Relaxed structures from a DFT study of C on Si's site near the interface of SiO2 on the polar faces of 4H-SiC

They can include metastable forms and reference structures, such as a clean host or a free molecule. Learned potentials proposed many of the starting structures, and made any amorphous part.

A periodic cell (C183H16O126Si239, charge -2), relaxed in HSE06:
564
Lattice="10.6704 11.089 0 -11.524 11.089 0 -0.8096 0.6209 25.9901" pbc="T T T"
C 4.052 4.641 0.53
C 3.661 15.724 0.496
C -7.916 7.64 0.636
C 4.504 12.722 0.633
C -4.929 6.886 0.723
C 6.15 6.882 0.717
C 3.191 7.616 0.702
C 8.276 9.047 0.712
C -2.813 9.054 0.732
C -3.538 12.147 0.734
C 7.536 12.15 0.741
C -6.584 12.739 0.662
C 0.562 16.399 0.736
C 1.889 2.393 0.783
C -1.079 3.066 0.81
C -4.053 3.903 0.805
C 0.977 5.316 0.763
C -1.914 6.07 0.839
C 0.14 8.275 0.85
C -5.783 9.836 0.799
C 5.311 9.82 0.813
C -8.776 10.578 0.771
C 2.305 10.567 0.804
C -0.66 11.205 0.838
C 10.425 11.217 0.782
C 1.461 13.477 0.788
C -1.489 14.143 0.801
C -4.487 14.996 0.776
C -2.33 17.157 0.791
C -0.239 19.392 0.81
Si 2.761 5.879 1.204
Si 3.21 13.964 1.207
Si 2.352 16.936 1.158
Si -6.211 8.101 1.344
Si 1.878 8.829 1.266
Si -4.05 10.343 1.285
Si 7.024 10.34 1.281
Si 4.018 11.062 1.319
Si -4.912 13.279 1.345
Si 6.142 13.267 1.33
Si -7.894 14.002 1.251
Si -5.787 16.238 1.291
Si 5.318 16.226 1.297
Si -3.671 18.417 1.333
Si 1.475 19.917 1.346
Si 0.609 3.594 1.405
Si -2.363 4.327 1.413
Si -3.234 7.339 1.366
Si 4.869 8.097 1.369
Si -1.109 9.507 1.426
Si -7.057 11.059 1.369
Si -10.066 11.763 1.394
Si 1.061 11.765 1.4
Si 0.204 14.667 1.388
Si -2.774 15.409 1.382
Si -0.644 17.678 1.43
Si -1.544 20.6 1.381
Si -0.233 6.589 1.477
Si -1.872 12.459 1.519
Si 9.2 12.468 1.508
C 2.334 16.937 3.124
C 2.751 5.841 3.156
C -6.215 8.082 3.229
C 4.882 8.079 3.249
C 1.891 8.79 3.248
C -4.059 10.322 3.207
C 7.038 10.319 3.203
C 4.028 11.035 3.235
C -4.922 13.247 3.238
C 6.167 13.242 3.238
C -7.902 13.992 3.178
C 3.201 13.993 3.169
C -5.794 16.207 3.2
C 5.307 16.209 3.206
C -3.643 18.413 3.228
C 1.482 19.901 3.236
C 0.621 3.612 3.284
C -2.359 4.36 3.286
C -0.223 6.568 3.327
C -3.217 7.328 3.253
C -1.098 9.525 3.301
C -7.06 11.045 3.251
C -10.054 11.763 3.274
C 1.051 11.757 3.288
C 9.176 12.483 3.344
C 0.2 14.704 3.274
C -2.783 15.45 3.262
C -0.645 17.666 3.287
C -1.522 20.617 3.265
C -1.918 12.485 3.354
Si 2.343 4.133 3.834
Si 4.447 6.349 3.83
Si -4.5 8.58 3.842
Si 6.591 8.579 3.835
Si 5.73 11.519 3.85
Si -6.209 14.484 3.841
Si 4.883 14.477 3.836
Si 1.926 15.213 3.815
Si -4.083 16.69 3.845
Si 4.026 17.434 3.822
Si 1.077 18.162 3.842
Si 0.209 1.9 3.928
Si -0.652 4.845 3.909
Si -3.658 5.6 3.86
Si 1.499 7.083 3.866
Si -1.511 7.808 3.907
Si -7.487 9.314 3.866
Si 3.586 9.311 3.853
Si 0.635 10.02 3.886
Si -2.365 10.758 3.913
Si 8.723 10.756 3.9
Si -5.348 11.526 3.863
Si -8.337 12.275 3.862
Si 2.766 12.27 3.85
Si -0.203 12.985 3.925
Si -3.219 13.729 3.891
Si 7.862 13.723 3.891
Si -1.072 15.935 3.886
Si -1.942 18.897 3.881
Si 0.193 21.119 3.88
C 2.345 4.124 5.747
C 4.455 6.344 5.738
C -4.506 8.571 5.744
C 6.594 8.568 5.74
C -6.209 14.473 5.746
C 4.889 14.474 5.747
C 1.92 15.219 5.736
C -4.08 16.689 5.744
C 4.029 17.437 5.732
C 1.069 18.165 5.744
C 0.201 1.898 5.804
C -0.654 4.847 5.788
C -3.654 5.6 5.755
C 1.493 7.069 5.768
C -1.512 7.809 5.79
C -7.488 9.309 5.764
C 3.606 9.307 5.765
C 0.622 10.033 5.791
C -2.374 10.76 5.794
C 8.726 10.758 5.784
C -5.353 11.511 5.759
C 5.742 11.508 5.754
C -8.339 12.264 5.766
C 2.761 12.266 5.766
C -0.224 12.991 5.804
C -3.227 13.727 5.775
C 7.869 13.722 5.777
C -1.08 15.943 5.77
C -1.938 18.899 5.769
C 0.196 21.121 5.778
Si 0.642 3.629 6.385
Si -2.371 4.361 6.374
Si 2.763 5.846 6.386
Si -0.213 6.578 6.378
Si -3.231 7.33 6.366
Si -6.211 8.07 6.369
Si 4.883 8.073 6.363
Si 1.909 8.8 6.388
Si -1.082 9.536 6.403
Si -4.081 10.282 6.398
Si 7.013 10.281 6.389
Si -7.058 11.03 6.389
Si 4.036 11.027 6.384
Si -10.041 11.759 6.402
Si 1.06 11.759 6.4
Si -1.942 12.49 6.385
Si 9.151 12.486 6.384
Si -4.936 13.231 6.375
Si 6.156 13.226 6.371
Si -7.908 13.984 6.387
Si 3.189 13.983 6.38
Si 0.218 14.721 6.375
Si -2.794 15.455 6.367
Si -5.793 16.204 6.356
Si 5.303 16.201 6.357
Si 2.338 16.934 6.376
Si -0.641 17.67 6.362
Si -3.658 18.42 6.356
Si 1.482 19.889 6.384
Si -1.513 20.623 6.394
C -3.237 7.335 8.244
C -2.791 15.449 8.25
C -5.795 16.202 8.244
C 5.299 16.204 8.245
C -0.637 17.674 8.243
C -3.66 18.424 8.236
C 0.646 3.629 8.265
C -2.367 4.359 8.256
C 2.762 5.842 8.287
C -0.212 6.582 8.256
C -6.21 8.067 8.268
C 4.888 8.066 8.265
C -9.189 8.799 8.279
C 1.908 8.798 8.286
C -1.086 9.538 8.29
C -4.084 10.283 8.292
C 7.014 10.283 8.286
C -7.061 11.023 8.289
C 4.035 11.023 8.288
C -10.043 11.761 8.295
C 1.054 11.763 8.296
C -1.946 12.483 8.26
C 9.15 12.482 8.259
C -4.942 13.217 8.261
C 6.154 13.217 8.26
C -7.908 13.975 8.289
C 3.188 13.978 8.286
C 0.22 14.721 8.258
C 2.334 16.934 8.279
C -1.511 20.626 8.282
Si -1.057 3.107 8.848
Si -1.935 6.117 8.825
Si -1.481 14.197 8.844
Si -4.531 14.949 8.832
Si 6.563 14.947 8.833
Si -2.359 17.207 8.818
Si 1.054 5.348 8.912
Si -4.934 6.833 8.887
Si -7.908 7.568 8.912
Si 3.19 7.568 8.914
Si 0.2 8.303 8.901
Si -2.8 9.048 8.903
Si -5.788 9.786 8.921
Si 5.308 9.786 8.916
Si -8.764 10.524 8.913
Si 2.333 10.524 8.912
Si -11.761 11.268 8.904
Si -0.662 11.269 8.906
Si -3.648 12.01 8.914
Si 7.447 12.009 8.911
Si -6.639 12.742 8.939
Si 4.455 12.742 8.935
Si -9.612 13.491 8.924
Si 1.485 13.492 8.919
Si -7.488 15.699 8.916
Si 3.607 15.699 8.913
Si 0.628 16.438 8.905
Si -5.359 17.923 8.882
Si -0.228 19.392 8.896
Si -3.228 20.137 8.896
C -1.045 3.093 10.71
C -1.936 6.121 10.674
C -1.47 14.182 10.707
C -4.541 14.936 10.683
C 6.555 14.937 10.685
C -2.36 17.21 10.668
C 1.052 5.342 10.822
C -4.933 6.831 10.785
C -7.905 7.568 10.82
C 3.194 7.567 10.821
C 0.193 8.295 10.792
C -2.804 9.046 10.799
C -5.789 9.784 10.827
C 5.309 9.784 10.823
C -8.769 10.524 10.803
C 2.328 10.524 10.803
C -11.765 11.274 10.797
C -0.668 11.275 10.799
C -3.646 12.012 10.826
C 7.451 12.012 10.824
C -9.615 13.498 10.831
C 1.481 13.5 10.828
C -7.485 15.697 10.824
C 3.611 15.699 10.822
C 0.626 16.432 10.816
C -5.357 17.919 10.781
C -0.232 19.384 10.788
C -3.228 20.134 10.793
C -6.644 12.739 10.87
C 4.452 12.74 10.867
Si -2.367 4.354 11.088
Si -2.791 15.443 11.085
Si -1.511 1.425 11.45
Si -5.327 5.092 11.384
Si -0.259 6.561 11.393
Si -3.217 7.299 11.384
Si -9.201 8.799 11.415
Si 1.897 8.799 11.413
Si -1.085 9.543 11.391
Si -4.078 10.281 11.438
Si 7.019 10.28 11.433
Si -10.053 11.764 11.405
Si 1.045 11.765 11.402
Si -1.937 12.515 11.45
Si -4.918 13.254 11.448
Si 6.177 13.253 11.446
Si -5.752 16.182 11.383
Si 2.337 16.932 11.448
Si -0.684 17.65 11.39
Si -3.641 18.388 11.379
Si -1.511 20.631 11.389
Si 0.603 3.621 11.454
Si 2.764 5.843 11.45
Si -6.198 8.06 11.462
Si 4.901 8.06 11.458
Si -7.076 10.998 11.48
Si 4.021 10.998 11.474
Si -7.923 13.99 11.498
Si 3.173 13.991 11.495
Si 0.177 14.711 11.45
C -2.36 4.335 12.812
C -2.786 15.425 12.809
C -5.282 5.079 13.265
C -0.288 6.529 13.294
C -3.199 7.267 13.279
C -9.222 8.794 13.29
C 1.876 8.794 13.286
C -1.084 9.556 13.261
C -4.081 10.28 13.328
C 7.019 10.277 13.322
C -10.05 11.765 13.263
C 1.048 11.765 13.259
C -5.707 16.169 13.264
C -0.713 17.618 13.291
C -3.623 18.355 13.275
C -1.509 20.645 13.259
C -1.517 1.45 13.428
C 0.561 3.623 13.407
C 2.782 5.856 13.356
C -6.182 8.053 13.406
C 4.919 8.053 13.4
C -7.081 10.978 13.405
C 4.018 10.978 13.398
C -1.943 12.539 13.428
C -4.905 13.266 13.381
C 6.192 13.265 13.378
C 0.135 14.713 13.404
C 2.356 16.946 13.354
C -7.944 14.009 13.462
C 3.153 14.01 13.459
Si -0.906 4.79 13.839
Si -3.462 5.434 13.786
Si -1.504 7.812 13.839
Si -1.332 15.879 13.836
Si -3.887 16.524 13.784
Si -1.929 18.901 13.837
Si -2.744 2.879 13.869
Si -6.544 6.295 13.919
Si 4.553 6.296 13.915
Si 1.418 7.071 13.888
Si -10.482 10.044 13.879
Si 0.616 10.044 13.875
Si -2.37 10.772 13.927
Si 8.727 10.771 13.924
Si -3.169 13.969 13.868
Si 0.992 18.158 13.889
Si 0.222 1.871 13.99
Si 2.242 4.194 14.039
Si -4.437 8.524 13.955
Si 6.663 8.523 13.952
Si -7.547 9.212 14.036
Si 3.553 9.212 14.025
Si -5.358 11.519 13.967
Si 5.741 11.516 13.959
Si -8.367 12.234 13.961
Si 2.732 12.234 13.956
Si -0.203 12.96 13.987
Si -6.177 14.503 13.956
Si 4.919 14.501 13.955
Si 1.815 15.285 14.037
C -2.38 4.403 15.128
C -2.805 15.496 15.125
H 1.257 7.143 15.335
H 0.832 18.228 15.336
O -6.307 6.156 15.547
O 4.787 6.156 15.543
O -1.563 7.938 15.469
O -10.433 10.212 15.525
O 0.666 10.21 15.518
O -1.985 19.028 15.467
O -4.112 8.556 15.585
O 6.993 8.553 15.581
O 3.318 8.932 15.639
O -2.366 10.504 15.557
O 8.733 10.505 15.554
O -5.471 11.537 15.584
O 5.636 11.526 15.574
O -8.579 12.113 15.59
O 2.522 12.112 15.585
O -0.001 12.742 15.647
O -6.016 14.717 15.587
O 5.079 14.713 15.585
O 0.423 1.654 15.65
O 1.981 4.477 15.655
O -7.785 8.932 15.654
O 1.551 15.577 15.65
Si -2.616 8.994 16.12
Si -3.038 20.084 16.12
H -2.398 4.442 16.213
Si -10.002 11.629 16.219
Si 1.099 11.626 16.212
H -2.822 15.536 16.21
Si -6.349 16 16.514
Si 4.745 15.994 16.514
H -0.715 1.774 17.084
Si 2.387 5.127 17.092
O 2.43 6.741 17.076
Si -8.044 8.244 17.117
Si 3.071 8.233 17.098
Si -5.325 11.846 17.15
Si 5.788 11.816 17.142
H -1.142 12.85 17.073
Si 1.956 16.217 17.093
O 2.001 17.834 17.091
O 7.017 12.84 17.329
O -4.094 12.869 17.329
O -7.656 15.654 17.396
O 3.435 15.651 17.39
O -5.265 16.363 17.648
O -4.849 5.259 17.658
O -2.363 8.926 17.686
O 4.452 12.515 17.741
O -6.659 12.562 17.744
O -2.774 20.023 17.685
O -6.592 8.198 17.809
O 4.537 8.156 17.757
O 6.068 10.377 17.84
O -9.879 11.488 17.819
O 1.219 11.477 17.808
O -1.087 1.544 17.944
O -5.059 10.413 17.867
O -1.528 12.628 17.929
O 2.08 9.085 18.048
O -9.045 9.092 18.066
O 1.494 4.589 18.326
O 1.066 15.661 18.319
Si 8.167 13.219 18.398
Si -2.927 13.253 18.381
O -2.417 3.754 18.524
O -2.812 14.875 18.488
Si 5.565 9.046 18.616
O -2.193 6.459 18.709
Si -5.543 9.077 18.651
O -2.577 17.564 18.71
Si -2.734 7.973 18.934
Si -9.632 10.32 18.948
Si 1.463 10.3 18.928
Si -3.138 19.069 18.934
O -4.343 8.072 19.037
O -4.75 19.148 19.032
Si -6.996 13.315 19.145
Si 4.098 13.265 19.14
Si -5.26 5.005 19.249
O 2.536 13.656 19.228
Si -5.653 16.128 19.245
O -8.555 13.707 19.288
O 5.024 14.539 19.402
O -6.063 14.581 19.411
Si -2.445 5.054 19.492
Si -2.827 16.154 19.485
O 0.037 10 19.609
Si 1.445 14.765 19.639
Si 1.856 3.72 19.663
H -6.696 17.032 19.718
H 4.357 16.99 19.712
O -0.37 21.125 19.673
O 7.747 12.495 19.78
O -3.357 12.577 19.781
O 4.813 9.526 19.937
O -6.24 9.565 20.007
O -3.921 5.207 20.134
O -4.307 16.308 20.123
O 0.498 3.012 20.183
O 2.482 10.625 20.157
O -8.588 10.656 20.162
O 0.081 14.079 20.169
O -2.071 8.584 20.253
O 4.496 12.214 20.284
O -6.582 12.26 20.283
O -2.479 19.677 20.259
O -1.742 15.922 20.644
O -1.355 4.838 20.651
Si 4.033 10.722 20.673
Si -7.042 10.776 20.689
Si -1.022 9.687 20.792
Si -1.433 20.758 20.84
O 2.393 4.667 20.887
O 2.029 15.687 20.853
Si -0.552 3.585 21.294
O 9.23 10.944 21.349
O -1.872 10.975 21.27
Si 8.211 12.218 21.302
Si -2.853 12.262 21.281
Si -0.931 14.674 21.302
O -1.582 2.434 21.725
O -1.981 13.545 21.75
O 1.04 6.713 21.788
O 0.715 17.723 21.801
O -0.246 9.035 22.038
O -0.631 20.04 22.05
Si 1.607 5.253 22.194
O 4.548 10.582 22.19
O -6.57 10.708 22.236
O -4.183 12.048 22.193
O 6.873 12.018 22.2
Si 1.297 16.248 22.198
O 0.369 4.214 22.482
O 0.002 15.288 22.477
Si 0.231 7.702 22.794
Si -0.171 18.669 22.765
Si 5.548 11.53 23.073
Si -5.459 11.555 23.086
O -1.502 17.842 23.216
O -1.085 6.85 23.27
O 2.457 5.449 23.546
O 2.243 16.442 23.483
O 4.607 12.589 23.764
O -6.294 12.687 23.851
O 1.215 8.081 24.001
O 0.783 18.984 24.04
O -2.235 4.494 24.134
O -2.6 15.486 24.11
O -1.342 2.063 24.341
O -5.995 6.117 24.285
O -7.111 8.318 24.308
O -4.376 8.308 24.321
O 6.628 8.302 24.314
O -8.755 10.143 24.336
O -4.879 10.701 24.309
O 6.163 10.725 24.322
O 2.01 13.414 24.308
O -7.363 14.843 24.27
O -6.58 17.22 24.293
O 3.876 8.418 24.367
O -2.311 10.394 24.383
O -11.103 11.297 24.351
O -8.887 12.708 24.385
O -1.626 13.052 24.376
O 4.203 14.868 24.396
O -2.82 21.496 24.36
Si -1.484 5.913 24.515
Si -1.898 16.928 24.487
Si 3.635 5.214 24.635
O 2.408 10.461 24.622
Si 3.398 16.214 24.605
O 0.186 11.066 24.663
Si 3.51 13.406 24.662
Si -5.75 7.595 24.845
Si 5.214 7.641 24.841
Si -8.631 8.596 24.78
Si -7.435 13.336 24.769
Si 2.345 8.84 24.899
Si -3.722 9.726 24.865
Si 7.291 9.719 24.851
Si -9.603 11.361 24.92
Si 9.622 11.659 24.91
Si -1.3 11.571 24.993
Si -2.306 3.152 25.073
Si -2.618 14.149 25.065
O -0.078 5.706 25.335
O -4.003 13.212 25.348
O -0.496 16.769 25.316
O -2.972 17.804 25.342
O -2.54 6.77 25.399
C 1.249 10.558 25.425
O 7.024 13.25 25.353
H 0.994 3.027 25.679
H -4.84 4.502 25.701
H -0.722 8.845 25.749
H -6.618 10.464 25.696
H 4.465 10.454 25.713
H 0.687 14.014 25.674
H -5.262 15.604 25.671
H -1.071 19.971 25.705
